Computed values

Compound	System	Theory	Remark	Result
bilayer of MoSiGeN4 (N-Ge-N-Mo-N-Si-N from the bottom) on WSi2N4 in AbBcBbA CbBaBbC stacking	stacking notation starts at the bottom, capitals mark anions, common in-plane lattice imposed on the layers	optB86b-vdW	not checked against measurements	valence band maximum with respect to the top-surface vacuum level -4.697 eV; conduction band minimum relative to the top vacuum level -3.910 eV
bilayer of GaSe-type Ga2SSe (Se-Ga-Ga-S from the bottom) on GaS in AbbA BccB stacking	stacking notation starts at the bottom, capitals mark anions, common in-plane lattice imposed on the layers	optB86b-vdW	not checked against measurements	valence band maximum with respect to the top-surface vacuum level -6.175 eV; conduction band minimum relative to the top vacuum level -4.356 eV
antiparallel bilayer of H-WTe2 on HfS2 in AbC BaB stacking	stacking notation starts at the bottom, capitals mark anions, common in-plane lattice imposed on the layers	rev-vdW-DF2 with spin-orbit coupling	not checked against measurements; rough, as the gap is nearly or fully closed	Ev(K) vs. top-surface vacuum level -4.668 eV; projected weight of the highest-energy valence band state on layer 1 from the bottom 1 %; projected weight of the highest-energy valence band state on layer 2 from the bottom 99 %; CBM at M vs. vacuum (top surface) -4.904 eV; layer 1 contribution to the CBM (layers counted from the bottom) 99 %; layer 2 contribution to the CBM (layers counted from the bottom) 1 %
AbbA BaC-stacked HfSSe/GaSe heterobilayer with HfSSe on top, ordered Se-Hf-S from the bottom	stacking notation starts at the bottom, capitals mark anions, common in-plane lattice imposed on the layers	rev-vdW-DF2 with spin-orbit coupling	not checked against measurements	VBM relative to the vacuum level above (at 0.14 of the way from Γ to K) -5.857 eV; projected weight of the highest-energy valence band state on layer 1 from the bottom 80 %; projected weight of the highest-energy valence band state on layer 2 from the bottom 20 %; CBM at M vs. vacuum (top surface) -5.138 eV; layer 1 contribution to the CBM (layers counted from the bottom) 1 %; layer 2 contribution to the CBM (layers counted from the bottom) 99 %
parallel bilayer of GaSe-type AlSe on GaSe in AbbA BccB stacking	stacking notation starts at the bottom, capitals mark anions, common in-plane lattice imposed on the layers	rev-vdW-DF2 with spin-orbit coupling	not checked against measurements	VBM relative to the vacuum level above (at 0.14 of the way from Γ to K) -5.684 eV; projected weight of the highest-energy valence band state on layer 1 from the bottom 61 %; projected weight of the highest-energy valence band state on layer 2 from the bottom 39 %; CBM at M vs. vacuum (top surface) -4.104 eV; layer 1 contribution to the CBM (layers counted from the bottom) 29 %; layer 2 contribution to the CBM (layers counted from the bottom) 71 %
double-layer WSSe with AbA BcB stacking order and S-terminated outer surfaces (planes S, W, Se, Se, W, S)	P⊥ = 1 GPa, sites bottom → top, anions uppercase	r2SCAN+rVV10	not checked against measurements	energy of the valence band top at the Gamma point measured from the vacuum level above -5.815 eV; projected weight of the highest-energy valence band state on layer 1 from the bottom 45 %; projected weight of the highest-energy valence band state on layer 2 from the bottom 55 %; E_CBM(0.55 Γ→K) − E_vac (top side) -4.262 eV; layer 1 contribution to the CBM (layers counted from the bottom) 58 %; layer 2 contribution to the CBM (layers counted from the bottom) 42 %
bilayer of GaSe-type GaInTe2 (Te-Ga-In-Te from the bottom) in AbbA CbbC stacking	site letters run upward through the stack, cations lowercase and anions uppercase	r2SCAN+rVV10	not checked against measurements	VBM relative to the vacuum level above (at 0.12 of the way from Γ to K) -5.332 eV; projected weight of the highest-energy valence band state on layer 1 from the bottom 42 %; projected weight of the highest-energy valence band state on layer 2 from the bottom 58 %; CBM at M vs. vacuum (top surface) -4.124 eV; layer 1 contribution to the CBM (layers counted from the bottom) 76 %; layer 2 contribution to the CBM (layers counted from the bottom) 24 %
an α-In2Se3-type monolayer of AlGaSeTe2 (Te-Al-Se-Ga-Te from the bottom)	relaxed from a polar start, fourfold metal below and sixfold above	HSE06 on r2SCAN+rVV10 geometries	not checked against measurements; the polar form is unstable; another form is lower than the polar one	energy of the valence band top at the Gamma point measured from the vacuum level above -5.881 eV; CBM at M vs. vacuum (top surface) -4.677 eV
a bilayer of GaSe-type Ga2SSe (S-Ga-Ga-Se from the bottom) on ZrS2 in AbC BaaB stacking	sites lettered from the bottom, anions in capitals, strained to a common lattice	optB86b-vdW	not checked against measurements	valence band maximum with respect to the top-surface vacuum level -5.972 eV; conduction band minimum relative to the top vacuum level -5.211 eV
an α-In2Se3-type monolayer of GaInSe3 (Se-Ga-Se-In-Se from the bottom)	relaxed from a polar start, fourfold metal below and sixfold above	r2SCAN	not checked against measurements	valence band maximum with respect to the top-surface vacuum level -6.537 eV; conduction band minimum relative to the top vacuum level -5.729 eV
3R-like MoSi2N4 homobilayer with the stacking sequence AbBcBbA BcCaCcB	biaxial strain ε = +2%, site order: bottom to top, uppercase = anion	optB86b-vdW	not checked against measurements	valence band maximum with respect to the top-surface vacuum level -5.189 eV; conduction band minimum relative to the top vacuum level -4.041 eV
bilayer of GaSe-type GaInS2 (S-Ga-In-S from the bottom) in AbbA CaaC stacking	site letters run upward through the stack, cations lowercase and anions uppercase	rev-vdW-DF2 with spin-orbit coupling	not checked against measurements	VBM relative to the vacuum level above (at 0.21 of the way from Γ to K) -6.538 eV; projected weight of the highest-energy valence band state on layer 1 from the bottom 29 %; projected weight of the highest-energy valence band state on layer 2 from the bottom 71 %; EC(Γ) − E_vac,top -5.213 eV; layer 1 contribution to the CBM (layers counted from the bottom) 75 %; layer 2 contribution to the CBM (layers counted from the bottom) 25 %
heterobilayer of PtSSe over HfS2, stacked AbC AcB, with atomic planes S, Pt, Se from the bottom up in the upper layer	stacking notation starts at the bottom, capitals mark anions, common in-plane lattice imposed on the layers	r2SCAN+rVV10	not checked against measurements	VBM relative to the vacuum level above (at 0.25 of the way from Γ to K) -5.697 eV; projected weight of the highest-energy valence band state on layer 1 from the bottom 18 %; projected weight of the highest-energy valence band state on layer 2 from the bottom 82 %; CBM at M vs. vacuum (top surface) -4.474 eV; layer 1 contribution to the CBM (layers counted from the bottom) 99 %; layer 2 contribution to the CBM (layers counted from the bottom) 1 %
a bilayer of HfSSe (Se-Hf-S from the bottom) on HfSe2 in AbC AbC stacking	sites lettered from the bottom, anions in capitals, strained to a common lattice	LDA	not checked against measurements; rough, as the gap is nearly or fully closed	valence band maximum with respect to the top-surface vacuum level -5.441 eV; conduction band minimum relative to the top vacuum level -5.298 eV
monolayer boron phosphide on a polar monolayer of α-In2Se3-type Ga2Se3	2×2 on √3×√3 cells, rotated by 30°, the polar layer strained to fit, the polar layer's dipole away from boron phosphide, which lies on its sixfold side	rev-vdW-DF2	not checked against measurements	valence band maximum with respect to the top-surface vacuum level -5.362 eV; conduction band minimum relative to the top vacuum level -4.728 eV
an antiparallel bilayer of CdI2-type ZnBr2 in AbC AcB stacking	sites lettered from the bottom, anions in capitals	LDA	not checked against measurements	valence band maximum with respect to the top-surface vacuum level -6.986 eV; conduction band minimum relative to the top vacuum level -3.750 eV
parallel bilayer of Bi2Se3 in AbCaB AbCaB stacking	site letters run upward through the stack, cations lowercase and anions uppercase	optB86b-vdW	not checked against measurements	valence band maximum with respect to the top-surface vacuum level -5.810 eV; conduction band minimum relative to the top vacuum level -5.181 eV
bilayer van der Waals heterostructure of CdCl2 on HfSe2 in the antiparallel AbC AcB configuration	stacking notation starts at the bottom, capitals mark anions, common in-plane lattice imposed on the layers	LDA	not checked against measurements	valence band maximum with respect to the top-surface vacuum level -5.548 eV; conduction band minimum relative to the top vacuum level -5.166 eV
bilayer of GaSe-type Ga2SSe (Se-Ga-Ga-S from the bottom) on GaSe in AbbA BaaB stacking	stacking notation starts at the bottom, capitals mark anions, common in-plane lattice imposed on the layers	rev-vdW-DF2 with spin-orbit coupling	not checked against measurements	VBM relative to the vacuum level above (at 0.17 of the way from Γ to K) -5.975 eV; projected weight of the highest-energy valence band state on layer 1 from the bottom 47 %; projected weight of the highest-energy valence band state on layer 2 from the bottom 53 %; EC(Γ) − E_vac,top -4.508 eV; layer 1 contribution to the CBM (layers counted from the bottom) 30 %; layer 2 contribution to the CBM (layers counted from the bottom) 70 %
bilayer of WSiGeN4 (N-Si-N-W-N-Ge-N from the bottom) on WSi2N4 in AbBcBbA CbBaBbC stacking	stacking notation starts at the bottom, capitals mark anions, common in-plane lattice imposed on the layers	rev-vdW-DF2	not checked against measurements	valence band maximum with respect to the top-surface vacuum level -5.791 eV; conduction band minimum relative to the top vacuum level -3.954 eV
bilayer of GaSe-type GaInSe2 (Se-In-Ga-Se from the bottom) on GaSe-type GaInSe2 (Se-Ga-In-Se from the bottom) in AbbA BccB stacking	site letters run upward through the stack, cations lowercase and anions uppercase	optB86b-vdW	not checked against measurements	valence band maximum with respect to the top-surface vacuum level -5.650 eV; conduction band minimum relative to the top vacuum level -4.613 eV
R-type (parallel) bilayer GaSe with the stacking sequence AbbA BccB	P⊥ = 8 GPa, sites bottom → top, anions uppercase	rev-vdW-DF2	not checked against measurements	valence band maximum with respect to the top-surface vacuum level -5.313 eV; conduction band minimum relative to the top vacuum level -4.335 eV
monolayer HfS2 on a polar monolayer of CuInP2Se6	√3×√3 on 1×1 cells, rotated by 30°, the polar layer strained to fit, the polar layer's dipole towards HfS2, which lies on its side with the Cu	rev-vdW-DF2	not checked against measurements; rough, as the gap is nearly or fully closed	valence band maximum with respect to the top-surface vacuum level -5.478 eV; conduction band minimum relative to the top vacuum level -5.345 eV
a bilayer of H-MoSeTe (Se-Mo-Te from the bottom) in AbA BaB stacking	sites lettered from the bottom, anions in capitals	r2SCAN+rVV10	not checked against measurements	energy of the valence band top at the Gamma point measured from the vacuum level above -4.321 eV; projected weight of the highest-energy valence band state on layer 1 from the bottom 84 %; projected weight of the highest-energy valence band state on layer 2 from the bottom 16 %; CBM energy at the K point referenced to the top-surface vacuum level -3.574 eV; layer 1 contribution to the CBM (layers counted from the bottom) 0.00 %; layer 2 contribution to the CBM (layers counted from the bottom) 100 %